Calculated properties

Formula & Symmetry & Method & Remark & Result \\
\hline
InZnAgTe3 & No. 8 & r2SCAN+SOC & The undoped crystal's own electrons and holes change the coefficient by 10 μV/K or more up to 10¹⁸ per cm³ at 600 K and up to 10¹⁹ at 900 K, and the second set's often at heavier doping and lower temperature too. Those values hang on the gap, and on giving electrons and holes the same relaxation time. r2SCAN usually makes a gap too narrow. HSE06 gives these bands a gap of 0.87 eV & undoped conductivity over relaxation time (best conducting, 300 K) 0.00010 ×10¹⁸ per Ω m s; undoped conductivity over relaxation time (best conducting, 600 K) 0.034 ×10¹⁸ per Ω m s; undoped conductivity over relaxation time (best conducting, 900 K) 0.30 ×10¹⁸ per Ω m s; undoped conductivity over relaxation time (second, 300 K) 6.7e-05 ×10¹⁸ per Ω m s; undoped conductivity over relaxation time (second, 600 K) 0.023 ×10¹⁸ per Ω m s; undoped conductivity over relaxation time (second, 900 K) 0.20 ×10¹⁸ per Ω m s \\
Hg4TeSeS2 & I-42m & r2SCAN+SOC & The undoped crystal's own electrons and holes change the coefficient by 10 μV/K or more up to 10¹⁹ per cm³ at 300 K, up to 10²⁰ at 600 K and up to 10²⁰ at 900 K, and the second set's often at heavier doping and lower temperature too. Those values, of which some even have their sign reversed, hang on the gap, and on giving electrons and holes the same relaxation time. r2SCAN usually makes a gap too narrow & undoped conductivity over relaxation time (a, 300 K) 0.80 ×10¹⁸ per Ω m s; undoped conductivity over relaxation time (a, 600 K) 2.2 ×10¹⁸ per Ω m s; undoped conductivity over relaxation time (a, 900 K) 4.0 ×10¹⁸ per Ω m s; undoped conductivity over relaxation time (c, 300 K) 0.68 ×10¹⁸ per Ω m s; undoped conductivity over relaxation time (c, 600 K) 2.0 ×10¹⁸ per Ω m s; undoped conductivity over relaxation time (c, 900 K) 3.7 ×10¹⁸ per Ω m s \\
TiNiGe & Pnma & HSE06+SOC & - & undoped conductivity over relaxation time (300 K) 19 ×10¹⁸ per Ω m s; undoped conductivity over relaxation time (600 K) 23 ×10¹⁸ per Ω m s; undoped conductivity over relaxation time (900 K) 29 ×10¹⁸ per Ω m s \\
Sr2AgBi & Fm-3m & r2SCAN+SOC & The undoped crystal's own electrons and holes change the coefficient by 10 μV/K or more up to 10¹⁹ per cm³ at 300 K, up to 10²⁰ at 600 K and up to 10²⁰ at 900 K, and the second set's often at heavier doping and lower temperature too. Those values, of which some even have their sign reversed, hang on the gap, and on giving electrons and holes the same relaxation time. r2SCAN usually makes a gap too narrow. HSE06 gives these bands a gap of 0.04 eV & undoped conductivity over relaxation time (300 K) 2.1 ×10¹⁸ per Ω m s; undoped conductivity over relaxation time (600 K) 8.9 ×10¹⁸ per Ω m s; undoped conductivity over relaxation time (900 K) 19 ×10¹⁸ per Ω m s \\
TiPtSi & Pnma & r2SCAN+SOC & The undoped crystal's own electrons and holes change the coefficient by 10 μV/K or more up to 10²¹ per cm³ at 300 K, up to 10²¹ at 600 K and up to 10²¹ at 900 K, and the second set's often at heavier doping and lower temperature too. Those values hang on the overlap, and on giving electrons and holes the same relaxation time. HSE06 gives these bands no gap & undoped conductivity over relaxation time (a, 300 K) 15 ×10¹⁸ per Ω m s; undoped conductivity over relaxation time (a, 600 K) 19 ×10¹⁸ per Ω m s; undoped conductivity over relaxation time (a, 900 K) 25 ×10¹⁸ per Ω m s; undoped conductivity over relaxation time (b, 300 K) 25 ×10¹⁸ per Ω m s; undoped conductivity over relaxation time (b, 600 K) 34 ×10¹⁸ per Ω m s; undoped conductivity over relaxation time (b, 900 K) 44 ×10¹⁸ per Ω m s \\
Pd4Ti2HfAs4 & No. 6 & HSE06+SOC & - & undoped conductivity over relaxation time (best conducting, 300 K) 30 ×10¹⁸ per Ω m s; undoped conductivity over relaxation time (best conducting, 600 K) 31 ×10¹⁸ per Ω m s; undoped conductivity over relaxation time (best conducting, 900 K) 34 ×10¹⁸ per Ω m s; undoped conductivity over relaxation time (second, 300 K) 19 ×10¹⁸ per Ω m s; undoped conductivity over relaxation time (second, 600 K) 21 ×10¹⁸ per Ω m s; undoped conductivity over relaxation time (second, 900 K) 23 ×10¹⁸ per Ω m s \\
CdHg2S3 & No. 36 & r2SCAN+SOC & The undoped crystal's own electrons and holes change the coefficient by 10 μV/K or more up to 10¹⁸ per cm³ at 600 K and up to 10¹⁹ at 900 K, and the second set's often at heavier doping and lower temperature too. Those values, of which some even have their sign reversed, hang on the gap, and on giving electrons and holes the same relaxation time. r2SCAN usually makes a gap too narrow. HSE06 gives these bands a gap of 1.02 eV & undoped conductivity over relaxation time (c, 300 K) 0.00038 ×10¹⁸ per Ω m s; undoped conductivity over relaxation time (c, 600 K) 0.068 ×10¹⁸ per Ω m s; undoped conductivity over relaxation time (c, 900 K) 0.46 ×10¹⁸ per Ω m s \\
In3AsP2 & No. 9 & HSE06+SOC & - & undoped conductivity over relaxation time (600 K) 0.00017 ×10¹⁸ per Ω m s; undoped conductivity over relaxation time (900 K) 0.0088 ×10¹⁸ per Ω m s \\
B2AsP & No. 122 & HSE06+SOC & - & undoped conductivity over relaxation time (a, 900 K) 0.00014 ×10¹⁸ per Ω m s; undoped conductivity over relaxation time (c, 900 K) 0.00011 ×10¹⁸ per Ω m s \\
MgGa2SiAs4 & I-42m & HSE06+SOC & - & undoped conductivity over relaxation time (900 K) 0.00046 ×10¹⁸ per Ω m s \\
GaInZnTe2Se2 & No. 5 & r2SCAN+SOC & - & undoped conductivity over relaxation time (600 K) 2.5e-05 ×10¹⁸ per Ω m s; undoped conductivity over relaxation time (900 K) 0.0026 ×10¹⁸ per Ω m s \\
ordered Na0.5Li1.5Si3 & No. 62 & HSE06+SOC & - & undoped conductivity over relaxation time (c, 300 K) 0.00033 ×10¹⁸ per Ω m s; undoped conductivity over relaxation time (c, 600 K) 0.081 ×10¹⁸ per Ω m s; undoped conductivity over relaxation time (c, 900 K) 0.61 ×10¹⁸ per Ω m s \\
ordered Sr0.5Ca1.5Si & No. 26 & HSE06+SOC & - & undoped conductivity over relaxation time (600 K) 0.0020 ×10¹⁸ per Ω m s; undoped conductivity over relaxation time (900 K) 0.051 ×10¹⁸ per Ω m s \\
CdHg2Te2Se & No. 36 & r2SCAN+SOC & The undoped crystal's own electrons and holes change the coefficient by 10 μV/K or more up to 10¹⁹ per cm³ at 300 K, up to 10²⁰ at 600 K and up to 10²⁰ at 900 K, and the second set's often at heavier doping and lower temperature too. Those values, of which some even have their sign reversed, hang on the gap, and on giving electrons and holes the same relaxation time. r2SCAN can close a real gap. HSE06 gives these bands a gap of 0.25 eV & undoped conductivity over relaxation time (300 K) 0.44 ×10¹⁸ per Ω m s; undoped conductivity over relaxation time (600 K) 1.2 ×10¹⁸ per Ω m s; undoped conductivity over relaxation time (900 K) 2.2 ×10¹⁸ per Ω m s \\
BeCd3Te4 & No. 121 & r2SCAN+SOC & - & undoped conductivity over relaxation time (900 K) 0.00046 ×10¹⁸ per Ω m s \\
ordered PtTe0.5Se1.5 & No. 12 & r2SCAN+SOC & The undoped crystal's own electrons and holes change the coefficient by 10 μV/K or more up to 10²⁰ per cm³ at 300 K, up to 10²⁰ at 600 K and up to 10²¹ at 900 K, and the second set's often at heavier doping and lower temperature too. Those values, of which some even have their sign reversed, hang on the gap, and on giving electrons and holes the same relaxation time. r2SCAN usually makes a gap too narrow. HSE06 gives these bands a gap of 0.30 eV & undoped conductivity over relaxation time (300 K) 0.82 ×10¹⁸ per Ω m s; undoped conductivity over relaxation time (600 K) 4.4 ×10¹⁸ per Ω m s; undoped conductivity over relaxation time (900 K) 9.7 ×10¹⁸ per Ω m s \\
PrTeCl & No. 129 & r2SCAN+SOC & The undoped crystal's own electrons and holes change the coefficient by 10 μV/K or more up to 10¹⁸ per cm³ at 600 K and up to 10¹⁹ at 900 K, and the second set's often at heavier doping and lower temperature too. Those values hang on the gap, and on giving electrons and holes the same relaxation time. r2SCAN usually makes a gap too narrow. In the DFT code and without spin-orbit coupling, HSE06 gives these bands a gap of 1.01 eV & undoped conductivity over relaxation time (a, 300 K) 0.00027 ×10¹⁸ per Ω m s; undoped conductivity over relaxation time (a, 600 K) 0.057 ×10¹⁸ per Ω m s; undoped conductivity over relaxation time (a, 900 K) 0.44 ×10¹⁸ per Ω m s; undoped conductivity over relaxation time (c, 300 K) 6.2e-05 ×10¹⁸ per Ω m s; undoped conductivity over relaxation time (c, 600 K) 0.015 ×10¹⁸ per Ω m s; undoped conductivity over relaxation time (c, 900 K) 0.13 ×10¹⁸ per Ω m s \\
BaPb & Cmcm & r2SCAN+SOC & The undoped crystal's own electrons and holes change the coefficient by 10 μV/K or more up to 10²¹ per cm³ at 300 K, up to 10²¹ at 600 K and up to 10²¹ at 900 K, and the second set's often at heavier doping and lower temperature too. Those values, of which some even have their sign reversed, hang on the overlap, and on giving electrons and holes the same relaxation time. r2SCAN can close a real gap. HSE06 gives these bands no gap & undoped conductivity over relaxation time (c, 300 K) 130 ×10¹⁸ per Ω m s; undoped conductivity over relaxation time (c, 600 K) 130 ×10¹⁸ per Ω m s; undoped conductivity over relaxation time (c, 900 K) 130 ×10¹⁸ per Ω m s \\
CaSr2AsN & No. 74 & r2SCAN+SOC & The undoped crystal's own electrons and holes change the coefficient by 10 μV/K or more up to 10¹⁸ per cm³ at 900 K, and the second set's often at heavier doping and lower temperature too. Those values hang on the gap, and on giving electrons and holes the same relaxation time. r2SCAN usually makes a gap too narrow. HSE06 gives these bands a gap of 1.09 eV & undoped conductivity over relaxation time (a, 600 K) 0.0034 ×10¹⁸ per Ω m s; undoped conductivity over relaxation time (a, 900 K) 0.066 ×10¹⁸ per Ω m s; undoped conductivity over relaxation time (b, 600 K) 0.0013 ×10¹⁸ per Ω m s; undoped conductivity over relaxation time (b, 900 K) 0.028 ×10¹⁸ per Ω m s; undoped conductivity over relaxation time (c, 600 K) 0.0023 ×10¹⁸ per Ω m s; undoped conductivity over relaxation time (c, 900 K) 0.050 ×10¹⁸ per Ω m s \\
beta1-ZnNi & - & r2SCAN+SOC & The undoped crystal's own electrons and holes change the coefficient by 10 μV/K or more up to 10²¹ per cm³ at 300 K, up to 10²¹ at 600 K and up to 10²¹ at 900 K, and the second set's often at heavier doping and lower temperature too. Those values, of which some even have their sign reversed, hang on the overlap, and on giving electrons and holes the same relaxation time & undoped conductivity over relaxation time (a, 300 K) 630 ×10¹⁸ per Ω m s; undoped conductivity over relaxation time (a, 600 K) 630 ×10¹⁸ per Ω m s; undoped conductivity over relaxation time (a, 900 K) 630 ×10¹⁸ per Ω m s; undoped conductivity over relaxation time (c, 300 K) 1300 ×10¹⁸ per Ω m s; undoped conductivity over relaxation time (c, 600 K) 1300 ×10¹⁸ per Ω m s; undoped conductivity over relaxation time (c, 900 K) 1300 ×10¹⁸ per Ω m s \\
Ga2CuAgSe4 & No. 82 & HSE06+SOC & - & undoped conductivity over relaxation time (a, 900 K) 0.0018 ×10¹⁸ per Ω m s; undoped conductivity over relaxation time (c, 900 K) 0.0019 ×10¹⁸ per Ω m s \\
RhScSi2 & No. 62 & HSE06+SOC & - & undoped conductivity over relaxation time (c, 300 K) 32 ×10¹⁸ per Ω m s; undoped conductivity over relaxation time (c, 600 K) 32 ×10¹⁸ per Ω m s; undoped conductivity over relaxation time (c, 900 K) 32 ×10¹⁸ per Ω m s \\
ordered Ga0.5Al0.5Sb & No. 160 & r2SCAN+SOC & The undoped crystal's own electrons and holes change the coefficient by 10 μV/K or more up to 10¹⁸ per cm³ at 600 K and up to 10¹⁹ at 900 K, and the second set's often at heavier doping and lower temperature too. Those values hang on the gap, and on giving electrons and holes the same relaxation time. r2SCAN usually makes a gap too narrow. HSE06 gives these bands a gap of 0.81 eV & undoped conductivity over relaxation time (a, 300 K) 5.9e-05 ×10¹⁸ per Ω m s; undoped conductivity over relaxation time (a, 600 K) 0.022 ×10¹⁸ per Ω m s; undoped conductivity over relaxation time (a, 900 K) 0.21 ×10¹⁸ per Ω m s; undoped conductivity over relaxation time (c, 300 K) 3.6e-05 ×10¹⁸ per Ω m s; undoped conductivity over relaxation time (c, 600 K) 0.013 ×10¹⁸ per Ω m s; undoped conductivity over relaxation time (c, 900 K) 0.14 ×10¹⁸ per Ω m s \\
CuInZrSe3 & Cmcm & r2SCAN+SOC & The undoped crystal's own electrons and holes change the coefficient by 10 μV/K or more up to 10¹⁹ per cm³ at 600 K and up to 10²⁰ at 900 K, and the second set's often at heavier doping and lower temperature too. Those values hang on the gap, and on giving electrons and holes the same relaxation time. r2SCAN usually makes a gap too narrow. HSE06 gives these bands a gap of 0.78 eV & undoped conductivity over relaxation time (300 K) 0.00044 ×10¹⁸ per Ω m s; undoped conductivity over relaxation time (600 K) 0.11 ×10¹⁸ per Ω m s; undoped conductivity over relaxation time (900 K) 0.90 ×10¹⁸ per Ω m s \\